Calculated properties

crystal  case  theory  weight of P-centered 3p orbitals in the rearranged anion's excess-electron orbital [%]  weight of H-centered 1s orbitals in the rearranged anion's excess-electron orbital [%]  weight of Ga-centered 4p orbitals in the rearranged anion's excess-electron orbital [%]  root-mean-square radius of the orbital occupied by the excess electron in the rearranged anion [Å]
gaseous GaH3(PH3)  name: trihydrido(phosphine)gallium  ωB97M-V//ωB97X-D3(BJ)  60  18  16  2.3